{"formula": "V_N + F near the Al₂O₃/GaN(0001) interface", "case": "1.5 Å into the GaN from its (0001) gallium-face interface with Al₂O₃ (interface 1)", "xc": "r2SCAN meta-GGA", "remark": "one site in one model; the defect moves or rebonds away from this site; includes a wider rearrangement of the stack; its depth differs with its charge; not checked against measurements", "binding energy (positive if bound) relative to interstitial F 5.1 Å into the GaN (Fermi level at the CBM of GaN) [eV]": 2.32}
{"formula": "Mo₃Al", "sg": "Pm-3n, cubic", "case": "P bound to the Al vacancy, P at a site neighboring 12 Mo", "xc": "r2SCAN meta-GGA", "remark": "rough, from a coarse k-mesh", "relaxation volume [Å³]": -3.4}